Computed values

interstitial H in loosely packed, low-density amorphous InGaZnO4 (4.75 g/cm³), mean over samples by HISS (remark: a learned potential made the glass; not checked against measurements) -> transition level below conduction band (+1/-1, between each charge's most stable site, counting only the hydride at -1) -0.28 eV, transition level below conduction band (+1/-1, between each charge's most stable site) -0.03 eV